Simulation summary

When NpPSe in P4/nmm, No. 129 is calculated with PBEsol+SOC, the magnetic moment is 1.00 μB/atom.

When C10H22MnN4O16P4 in P-1, No. 2 (at 5 GPa) is calculated with rev-vdW-DF2+U, the magnetic moment is 0.09 μB/atom.

When an ultrathin sheet of FeOCl (ferric oxychloride) is calculated with PBEsol (remark: not the ground state), the magnetic moment is 1.29 μB/atom.

We ran LDA on Br12CrCs4Si in R-3m, No. 166 and found that its magnetic moment is 0.12 μB/atom.

When Ba2MnNbO6 in Fm-3m, No. 225 (spins alternating (111) planes) is calculated with rMGGAC, the magnetic moment is 0.00 μB/atom.

We ran r2SCAN on Ba2MnMoO6 in P4/mmm, No. 123 and found that its magnetic moment is 0.41 μB/atom.

When CoMn2NbO6 in P1, No. 1 is calculated with r2SCAN+rVV10, the magnetic moment is 0.20 μB/atom.

We ran PBEsol on Ag2BaCuF8 in I-4, No. 82 (at 15 GPa) and found that its magnetic moment is 0.07 μB/atom.

We ran HSE06 on L21 Co2GaTi (remark: doubtful) and found that its magnetic moment is 0.28 μB/atom. Measurements on it find a saturation moment per atom of 0.188 μB (L2_1).

We ran GAM on AuFe in R-3m, No. 166 and found that its magnetic moment is 1.53 μB/atom.

We ran MS-B86bl on ZrFe5B2 in Immm and found that its magnetic moment is 1.25 μB/atom.

We ran PBEsol on Co3Ni2Ru5 in Amm2, No. 38 (Amm2 order with 60% unlike pairs) and found that its magnetic moment is 0.28 μB/atom.

When FeMg2O4 in Cmmm, No. 65 (spins up-up-down) is calculated with WC, the magnetic moment is 0.10 μB/atom.

When VSn2PtS8 in P2/m (-3.6% uniaxial strain along [100]) is calculated with vdW-DF-cx, the magnetic moment is 0.08 μB/atom.

When Co3FeTi4 in P4/mmm, No. 123 is calculated with PBEsol, the magnetic moment is 0.28 μB/atom.

We ran HSE06 on MnGe3S2Te2 in R-3m and found that its magnetic moment is 0.62 μB/atom.